First-principles data

Task: estimate the PBE0 result for cubic calcium titanium trioxide.
Answer: calculated VBM–CBM gap 4.17 eV
As measured, CaTiO3 (Pnma) has a band gap of 3.4 eV.

Task: estimate the optB86b-vdW result for potassium trihydrogen selenite (KH₃Se₂O₆) [Pbcn, #60].
Answer: calculated VBM–CBM gap 4.40 eV
Measurements on KH3Se2O6 (Pbcn) find an optical gap of 4.9 eV (single crystal, 298 K, approximate value, optical absorption edge).